Compound  Symmetry  Method  Result
CsKPdH6  F-43m, No. 216  HSE06  Hill shear modulus 5.10 GPa; polycrystalline Young's modulus (Hill) 13.60 GPa; ΔH_mix relative to K2PdH6 (Fm-3m) and Cs2PdH6 (Fm-3m) 17.49 meV per atom; Poisson's ratio (Voigt–Reuss–Hill average) 0.333; isotropic aggregate VP 2.667 km/s; vt (polycrystal) 1.333 km/s
TaNbCl6Br2  C2, No. 5  rev-vdW-DF2  Hill shear modulus 9.49 GPa; polycrystalline Young's modulus (Hill) 24.28 GPa; ω_max(Γ) of the simulation cell 373.2 cm⁻¹; ΔH_mix relative to NbCl3Br (C2/m) and TaCl3Br (C2/m) -2.460 meV per atom; Poisson's ratio (Voigt–Reuss–Hill average) 0.279
Fr3Cu2AgSb2  C2/m, No. 12  PET-MAD-S 1.6 (machine-learned potential)  Hill shear modulus 5.75 GPa; polycrystalline Young's modulus (Hill) 15.83 GPa; ω_max(Γ) of the simulation cell 232.7 cm⁻¹; Poisson's ratio (Voigt–Reuss–Hill average) 0.376; isotropic aggregate VP 2.108 km/s; vt (polycrystal) 0.941 km/s
Y3GeTe2  C2/m  PET-OMat-S (machine-learned potential)  Hill shear modulus 33.85 GPa; polycrystalline Young's modulus (Hill) 85.15 GPa; Poisson's ratio (Voigt–Reuss–Hill average) 0.258; isotropic aggregate VP 4.223 km/s; vt (polycrystal) 2.413 km/s; Debye characteristic temperature from elastic data 261.9 K